Simulation summary

Q: What does RPBE on rescaled r2SCAN geometries give for decohesion at a (111) layer of silver atoms substituting for copper in copper [Fm-3m] (1 Ag per 4 primitive in-plane unit cells (planar density 4.52 × 10¹⁴ cm⁻²), electrically neutral cell, fracture plane between layers initially 2.06 Å apart) (remark: the same calculation in r2SCAN missed its lab check)?
A: The change in relaxed cleavage energy per silver atom (energy of segregation from the crystal to the cleaved surface, negative means embrittlement) is -0.47 eV and the change in relaxed work of separation ΔW_sep/W_sep,0 relative to the pure crystal is -14.6 %.